Simulation summary

At the r2SCAN+rVV10 level, As$_\text{Si}$ (next to 2 Ge, 1 Si and 1 Sn) in Sn$_{2}$Ge$_{3}$Si$_{3}$ (space group Cm) (16.7% As) shows a calculated energy of the lowest unoccupied state relative to the highest occupied state of 0.000 eV.
According to r²SCAN, ScAlN$_{2}$ (11$\bar{2}$0) (space group P3m1) (5.0 Å film) has an electron affinity of 2.3 eV.
Experiment gives GeO2 (P3221) a band gap of 6.6 eV (hexagonal, quartz type). According to HSE06@PBE, hexagonal germanium dioxide has a calculated width of the largest electronic gap close to E$_{F}$ of 5.294 eV and a calculated energy of the lowest unoccupied state relative to the highest occupied state of 5.294 eV.
When GaP (F-43m) is measured, the work function is 4.8 eV. According to PBEsol+D3+SOC, gallium phosphide (0001) (space group R$\bar{3}$m) (18.9 Å film) has an E$_{vac}$ − E$_{F}$ of 4.6 eV.
At the GGA-PBEsol level, InGa$_{4}$Sb$_{5}$ (space group R3m) shows a mean atomic volume of 30 Å³ per atom.
According to GGA-PBEsol, Bi substituting for Se in wurtzite ZnSe (space group P63mc) (under +0.75% of biaxial strain in the (0001) plane, 1 in 18) (remark: doubtful: the moment doesn't fit the electron count, so bands are partly filled on this k-mesh) has a net spin magnetisation per cell of 0.771 Bohr magnetons and a maximum local spin moment of 0.189 Bohr magnetons.
According to PET-OMat-S (machine-learned potential), PdAuSn$_{8}$ (space group C222) (remark: without LO-TO splitting) has a highest phonon wavenumber at q = 0 (without LO–TO splitting) of 148 cm^-1.
According to SCAN, ThFeB$_{4}$ (space group Cmmm) has a mean density of states in a window of roughly ±0.4 eV centred on E$_{F}$ of 0.295 states/eV per atom, a degree of spin polarisation around E$_{F}$ of 17.73 % and a maximum local spin moment of 2.176 Bohr magnetons.